Calculated properties

We ran r²SCAN on YScO4 (Cm, monoclinic) and found that its mean distance from the Sc site to its 7 nearest neighbours is 2.209 Å.

We ran MS0 on AuCuY2 (Fm-3m, cubic) and found that its energy of formation is -0.7 eV per atom.

When WO3 (P-42_1m, tetragonal) (-0.75% equibiaxial strain in (001)) is calculated with HSE06 (remark: without LO-TO splitting), the top optical phonon is 1094 cm⁻¹.

When AgRu2W (Cmcm, orthorhombic) (in the WRu2Ir lattice) is calculated with r²SCAN, the electron-phonon coupling constant λ is 0.590 and the electrons' mean free path at 300 K is 2.671 nm.